Formula; Space group; Functional; Formation energy [eV per atom]; experiment
CsLi3TiS4; P-43m; HSEsol; -1.47; -
triclinic Zn4IrC3; P-1; r2SCAN; -0.09; -
BaCu3Ga5; Imm2; r2SCAN; -0.17; -
monoclinic metaboric acid; Cc; r²SCAN+rVV10; -1.99; HBO2 (III, orthorhombic, Pnma): formation enthalpy -188.5 kcal/mol (single crystal, 298 K, solution calorimetry)